Calculated properties

Within r²SCAN+rVV10, PdInCl7 (C222) is found to have a ΔHf of -0.93 eV atom⁻¹.